Simulation summary

Zr2TaGe6 (space group C222) was studied in MS-B86bl (remark: doubtful: it includes the strain energy of another functional's geometry), where its energy of mixing ΔE_mix (reference states: ZrGe2 and TaGe2, both in space group P6222) equals -8.740 meV per atom.

Within MS-B86bl, ZrTa2Ge6 (space group C222) (remark: doubtful: it includes the strain energy of another functional's geometry) is found to have an energy of mixing ΔE_mix (reference states: ZrGe2 and TaGe2, both in space group P6222) of -12.41 meV per atom.